First-principles data

CrRh2Co (I4/mmm) / PET-OMat-S (machine-learned potential) / volume per atom: 12.9 Å3/atom
LiNaPb2Br4Cl2 (P1) / DFT (PBEsol) / volume per atom: 29.2 Å3/atom